According to r2SCAN+rVV10, a surface Si atom (bonded to 4 Ni and Si, and to O of the adsorbate; 0.1 Å above the adsorbate-free surface's top heavy atom; one of 2 alike) beside intact adsorbed O3 on clean (010)-oriented NiSi surface (Pnma convention, b shorter than a and c) (surface concentration Γ = 0.89 nm⁻²) (remark: the thin slab distorts; the surface is metastable, as it has a lower form; at best metastable, as a reacted form is lower) has a distance from Si to its nearest bonded Ni neighbour of 2.26 Å, a maximum bond distance r_max(Si–Ni) of 2.43 Å, a Si-Si bond distance of 2.51 Å and an interatomic distance of the Si-O bond (substrate to adsorbate) of 1.70 Å.